Calculated properties

Compound; Theory; Valence offset (film less substrate) [eV]; Conduction offset (film less substrate) [eV]
cubic NaBr (110)/tetragonal Na2HgO2 (001) heterostructure, coincidence cell 3; r2SCAN+rVV10 with HSE06 band edges; -1.14; 1.41
triclinic Ca2V2O7 (100)/rhombohedral Al2O3 (01-12) heterostructure; r2SCAN+rVV10 with HSE06 band edges; -0.0152; -3.70